DFT results

| Formula | Symmetry | System | Method | δ_IS (Sn, rel. to CaSnO₃ or SnO₂) [mm/s] | Mössbauer quadrupole splitting of tin [mm/s] | tin electric field gradient (V_zz) [×10²¹ V/m²] | η of the EFG at Sn |
|---|---|---|---|---|---|---|---|
| SnAs₂Se₄ | R3̄m, No. 166 | Sn-119 Mossbauer data | r2SCAN+rVV10 | 3.53 | 0.09 | -1.12 | 0.00 |